Calculated properties

| Formula | Space group | Case | Theory | Remark | Result |
|---|---|---|---|---|---|
| Al2WO6 | No. 162 | - | r²SCAN | - | hole conductivity effective mass (directional harmonic mean) 0.823 m0 |
| Ba3Au | - | (11-20)-oriented film, about 14 Å thick | BEEF-vdW | - | calculated E_gap 0.00 eV |
| In4SnTe5 | No. 139 | - | BEEF-vdW | doubtful: it includes the strain energy of another functional's geometry | formation energy -0.27 eV/atom |
| ZrAg4 | No. 71 | (001) slab, 21.8 Å film | GGA-PBEsol | - | surface energy σ 1.06 J m⁻² |